Calculated properties

crystal  symmetry  theory  mixing enthalpy with respect to Cmmm LaAg₄Si₂ and Cmmm LaCu₄Si₂ [meV per atom]
LaCu₂Ag₂Si₂  P2/m, #10  PET-OMAD-S (machine-learned potential)  29.68